Calculated properties

At the r²SCAN level, HfZr3O8 (space group P1) shows a cell volume per atom of 11.3 Å^3/atom.

At the r²SCAN level, ZrSc2N3 (space group P63/mmc, #194) shows a ρ_calc of 5.33 g/cc, a decomposition energy (negative if stable) of 55 meV/atom, a cohesion energy of 6.77 eV per atom and a N(EF) of 0.05 per eV per atom.